Mo2Ga2C (P63/mmc), Al substituting for Mo, 8.33% Al
functional: PBEsol
density of states within about 0.4 eV of the Fermi level: 0.411 states/eV per atom